[optB88-vdW] Cd10Hg2SeSTe10 (P1) (remark: doubtful: it includes the strain energy of another functional's geometry): formation energy from the elements = -0.36 eV atom⁻¹